Compound  Symmetry  Functional  Remark  Formation energy [eV per atom]
CaAlSbO  P63mc  AM05  doubtful: it includes the strain energy of another functional's geometry  -1.57
NaMgAuF6  P312  LDA  -  -2.32
Sc3NiAu2  P4/mmm  HSE06  doubtful: it includes the strain energy of another functional's geometry  -0.71
Hg2Zn3S2Te3  R3m  HSE06  -  -0.50
BaCoRhGe2  I-4m2  PBEsol  -  -0.57
IrCo7  Fm-3m  HSE06  -  -0.24
TlCdRhF6  P312  LDA  doubtful: it includes the strain energy of another functional's geometry  -1.89
Mg3Pt2CuGa3  P-62m  r²SCAN+SOC  -  -0.52
Sc2GaAl3P6  P31m  r²SCAN+D3(BJ)-ATM  -  -0.77
TiMnRhGe  F-43m  LDA  -  -0.63
MgTi2C  R3m  r²SCAN+SOC  -  -0.57
Al2Ga2P2AsSb  Pmm2  PET-OMAD-S (machine-learned potential)  -  -0.33
antiperovskite La3InN  Pm-3m  HSE06  doubtful: it includes the strain energy of another functional's geometry  -1.00
Zn7STe6  R-3m  r²SCAN  -  -0.26
TlCu2NbS4  Ama2  r²SCAN  -  -0.77
CoAl4As4Se  R3m  PET-OMat-S (machine-learned potential)  -  -0.37
SbAuNiSn  P3m1  PBEsol  -  -0.24
Cd2Al2Se5  P-3m1  SCAN  doubtful: it includes the strain energy of another functional's geometry  -0.78
HgAlInSe4  I-4  r²SCAN  doubtful: it includes the strain energy of another functional's geometry  -0.72
Zn5SeTe4  I-4  r²SCAN  -  -0.61
ScRhPtAu  Pmmm  LDA  doubtful: it includes the strain energy of another functional's geometry  -0.81
alpha-TiAu  -  RPA@r²SCAN  -  -0.45
Cd2HgSSe2  P3m1  HSE06  -  -0.59
Na3Ba3AsSb2  P-62m  MS1  -  -0.92
Sc2Te3  R-3c  SCAN+rVV10  doubtful: it includes the strain energy of another functional's geometry  -1.33
LiZrRhGe  F-43m  PBEsol  -  -0.80
ScZrRuFe  F-43m  PBEsol  -  -0.39
LaPtNiSi  R3m  r²SCAN  -  -0.90
BiGaAlAs3  C2221  MACE-MPA-0 (machine-learned potential)  -  -0.14
L12 ZrRh3  -  r²SCAN+rVV10  -  -0.75
K3Ca2F7  I4/mmm  r²SCAN  -  -3.55
SnGeSi6  P3m1  HSE06  -  0.10